DFT results

1. Mn4MgO8 (space group R-3m): DFT-PBE magnetic moment per atom 0.77 μ_B/atom
2. WNbGe2Si2 (space group Amm2), on the lattice of VWGe2Si2: DFT-PBE density of states N(E) averaged over approximately E_F ± 0.2 eV 0.260 states/eV per atom